Simulation summary

monoclinic CaPb3Ge2O8 [C2]; DFT-PBEsol; CBM effective mass: 1.26 m₀
Cd2ZnSSe2 [Cmc21], +1.2% uniaxial strain along [100]; mBJ; CBM effective mass: 0.20 m₀
trigonal Ga2Al2As3Sb [P3m1]; DFT-r2SCAN; CBM effective mass: 0.09 m₀
Ag3YGa2Se6 [I-4]; DFT-PBEsol; CBM effective mass: 0.14 m₀